{"compound": "MnCrB₈", "space_group": "C2/m", "method": "MACE-MPA-0 (machine-learned potential)", "remark": "without LO-TO splitting", "highest zone-center phonon frequency [cm-1]": 877}
{"compound": "cubic BaTiO3", "space_group": "Pm-3m", "system": "-1.5% biaxial strain in the (001) plane", "method": "DFT-r2SCAN", "hole mass (harmonic mean over directions) [m_e]": 1.125}
{"compound": "ordered Cs₀.₅Li₁.₅S", "space_group": "P3̄m1", "method": "MS2", "volume [Å³/atom]": 32.7}
{"compound": "NbWS3Te", "space_group": "Pm", "system": "-1% biaxial strain in the (001) plane", "method": "PBE+D3(BJ)", "energy relative to the unstrained cell [meV/atom]": 2.903, "mean in-plane stress, positive in tension [GPa]": -1.852}
{"compound": "Zn5S4Se", "space_group": "R3m", "method": "PBE+D3", "mean electron effective mass [m_e]": 0.15}
{"compound": "ordered Si₀.₅Ge₀.₅", "space_group": "C2/m", "system": "under biaxial strain of +1.5% in the (100) plane", "method": "DFT-PBE", "longest distance from Si to its first shell of neighbours [Å]": 2.454, "strain normal to the (100) plane [%]": -0.608}
{"compound": "ordered FeGe₀.₂₅Si₀.₇₅", "space_group": "R3", "system": "under biaxial strain of +1% in the (0001) plane", "method": "MACE-MPA-0 (machine-learned potential)", "volume [Å³/atom]": 11.4}
{"compound": "Cd2AsI", "space_group": "P3m1", "method": "SevenNet-0 (machine-learned potential)", "elastic constant C44 [GPa]": 2.61}